Q: What does PBEsol ΔSCF on HSE06 geometries give for a Hf atom (bonded to 7 O at 1.92 to 2.77 Å; 3.2 Å from the defect's centre; 0.6 Å into the monoclinic HfO2 from the interface) at interstitial H (charge -1; 1.2 Å into the monoclinic HfO2 from the interface) in a stack of monoclinic HfO2(001) on amorphous SiO2 (remark: atoms' shifts narrowly missed their lab check; one small model of the interface; the frozen core made Hf's shifts 21% too large in test molecules)?
A: The core-level Hf 4f binding-energy shift (relative to the mean line inside the monoclinic HfO2 without the defect) is -0.17 eV, the initial-state part of the Hf 4f shift (relative to the mean line inside the monoclinic HfO2 without the defect) is -0.32 eV and the final-state (screening) part of the Hf 4f shift (relative to the mean line inside the monoclinic HfO2 without the defect) is 0.15 eV.

Task: estimate the r2SCAN ΔSCF result for Sc on Hf's site in monoclinic HfO2 [P21/c] (charge -1, atom: Hf with 7 O at 2.02 to 2.27 Å, 3.3 Å from the defect) (remark: such values missed their lab check, which had only other elements; the frozen core may make Hf's shifts 10 to 20% too large).
Answer: core-level Hf 4f binding-energy shift (relative to the perfect crystal) -0.28 eV, initial-state part of the Hf 4f shift (relative to the perfect crystal) -0.28 eV and final-state (screening) part of the Hf 4f shift (relative to the perfect crystal) 0.00 eV